Calculated properties

magnesium polonide (MgPo) in R-3m, #166
functional: r²SCAN+rVV10
bulk elastic modulus: 45 GPa